DFT results

HISS predicts that FeCo3Ga4 (P4/mmm) (remark: doubtful) has a mean atomic volume of 13.3 Å³ per atom.
MACE-MPA-0 (machine-learned potential) gives NbTaHfC₂ (Imm2) (-1% biaxial strain in the (001) plane) a mean atomic volume of 13.6 Å³ per atom.